Simulation summary

Compound & Symmetry & System & Functional & Remark & Result \\
\hline
SiC & F-43m & As on Si's site at the Si core of the Lomer edge dislocation, Burgers vector 1/2⟨110⟩, line along ⟨110⟩, glide plane (001), core structure: 5/7 ring, one defect per 12.3 Å of line & r2SCAN & this method missed its lab check in Si; the crystal between the cell's cores is strongly sheared & binding energy to the dislocation (positive if they attract, charge +1) 0.78 eV \\
germanium & Fd-3m, No. 227 & sulfur impurity on a germanium site at a pure-edge Lomer dislocation, Burgers vector 1/2⟨110⟩, line along ⟨110⟩, glide plane (001), core structure: 5/7 ring, one defect per 16.1 Å of line & dielectric-dependent r²SCAN hybrid on r²SCAN geometries & the same calculation in r2SCAN missed its lab check in Si; may be much too strong, as the cell's other dislocations add to the shear; an electronic state is unsure; the crystal between the cell's cores is strongly sheared & binding energy to the dislocation (positive if they attract, charge +2) 1.03 eV \\
aluminum nitride & P63mc, No. 186 & chromium on the aluminum sublattice at a threading mixed dislocation with b = 1/3⟨11-23⟩, b = (1/3)⟨11-23⟩, u = [0001], gliding on (1-100), lowest-energy core of those found, linear defect density 1/(10.0 Å) & dielectric-dependent r²SCAN hybrid on r²SCAN geometries & the same calculation in r2SCAN missed its lab check in Si; may not be converged with the cell's size & binding energy to the dislocation (positive if they attract, charge 0) 1.64 eV \\
gallium arsenide & F-43m, No. 216 & Zn in an interstitial site at the As core of the sessile vacancy-type Frank partial, b = 1/3⟨111⟩, line direction ⟨110⟩, stacking fault on (111), lowest-energy core structure found, one defect per 16.0 Å of dislocation line & r2SCAN & this method missed its lab check in Si & binding energy to the dislocation (positive if they attract, Fermi level 0.09 eV above the valence band) 1.94 eV; binding energy to the dislocation (positive if they attract, Fermi level 0.85 eV above the valence band) 2.67 eV \\